Task: estimate the GGA-PBEsol result for Ba6Sn2PbGe3 (C2).
Answer: bulk modulus 32 GPa